Crystal, Symmetry, Case, Functional, Remark, Result
reaction SiI3CH3* → SiI2CH3* + I* on Si-terminated ZrSi2(021) (axes c < a < b), -, -, optB88-vdW//rev-vdW-DF2, not checked against measurements, reaction energy (each species adsorbed separately) -1.71 eV
wurtzite Al0.75Sc0.25N with Zr on 18.8% of the cation sites and compensating vacancies on 6.25% of the cation sites, -, "stress-free, one quasi-random Al24Sc12Zr9N48 cell, single domain", LDA, not checked against measurements, "piezoelectric constant e33 3.99 C/m²; piezoelectric constant e31 -0.93 C/m²; piezoelectric constant e15 -0.08 C/m²; piezoelectric constant e31,f of a clamped film -4.39 C/m²"
wurtzite-type GaN, -, (0001) layer biaxially strained by +3%, r²SCAN, the same calculation in r2SCAN+rVV10 missed its lab check, optical permittivity perpendicular to c 5.67; optical permittivity along c 5.60
diamond cubic Si, Fd-3m, "Y on Si's site, net spin 1 μB at charge 0 and 0 μB at charge -1", HSE06, -, transition level above valence band (0/-1) 0.49 eV; transition level below conduction band (0/-1) 0.65 eV
beta-Si₃N₄, -, "boron-oxygen pair (B_Si–O_N), charge -1, spin 1/2, on the N site with 3 Si at a mean 1.74 Å, about C1 symmetry, nucleus: Si with 4 N at 1.70 to 1.76 Å, 3.1 Å from the atom with the most spin", HSE06, this charge is never the stable one; the isotropic part lacks core polarization, isotropic ²⁹Si hyperfine coupling a -133 MHz; axial ²⁹Si hyperfine coupling b (A∥ = a + 2b) -5.65 MHz
monoclinic HfO2, P21/c, "interstitial Ti, in its lowest form at each charge", DD-r²SCAN, the supercell may bias an open shell's anisotropy; not checked against measurements, "lowest principal value of the elastic dipole (positive if it expands the crystal) (charge +3, Fermi level at the valence band top) -4.2 eV; middle principal value of the elastic dipole (positive if it expands the crystal) (charge +3, Fermi level at the valence band top) 12.5 eV; highest principal value of the elastic dipole (positive if it expands the crystal) (charge +3, Fermi level at the valence band top) 26.2 eV"
HfZrO4, P-1, "Cu on Zr's site, an ordered alloy", DD-RSH-CAM, less sure for a partly filled d or f shell; this method missed its lab check, transition level above valence band (+1/-2) 1.90 eV; transition level below conduction band (+1/-2) 4.62 eV; transition level above valence band (-2/-3) 5.79 eV; transition level below conduction band (-2/-3) 0.73 eV
the gas-phase reaction Al(OSiMe3)3 → Al(OSiMe3)2 + OSiMe3, -, -, ωB97M-V//PBE0-D3(BJ), not checked against measurements, bond dissociation enthalpy at 298 K 568.9 kJ/mol; Gibbs energy of reaction at 298 K and 1 bar 509 kJ/mol; Gibbs energy of reaction at 500 K and 1 bar 465 kJ/mol; Gibbs energy of reaction at 700 K and 1 bar 421 kJ/mol
underdense amorphous InGaZnO₄ of density 4.75 g/cm³, -, "O atom (bonded to 3 In at 2.03 to 2.13 Å), undefected host, quenched structure no. 2", HSE06 on r²SCAN geometries, such values missed their lab check; a learned potential made the glass, quadrupole coupling C_Q of ¹⁷O 6.10 MHz
"hydroxylated MgO(111), with 13.1 bridging OH per nm²", -, "reaction O-H* + MgCp2 → O-Mg(C5H5)* + CpH (first ligand exchange), 0.91 nm² cell", r²SCAN+rVV10, -, length of the new Mg-O bond in the product 1.89 Å
[WO(O₂)₂(OH)(H₂O)]⁻ = [WO(O₂)₂(OH)₂]²⁻ + H⁺ (aqueous), -, "ligand, in any protonation state: peroxide", ωB97M-V/SMD//B3LYP-D4 with no outer waters and a literature proton hydration energy, this method missed its lab check; the method's mean absolute error on like measurements is 4.1 log units, pKa at 25 °C 12.2; standard Gibbs energy of reaction at 25 °C 69.8 kJ/mol
gas-phase reaction TiEtCl3 → TiCl3 + Et, -, -, a collision-limit estimate on ωB97M(2)//PBE0-D3(BJ), not checked against measurements, log10 of an upper bound on the high-pressure rate constant in s⁻¹ (200 °C) -4.4; log10 of an upper bound on the high-pressure rate constant in s⁻¹ (300 °C) -0.3; log10 of an upper bound on the high-pressure rate constant in s⁻¹ (400 °C) 2.5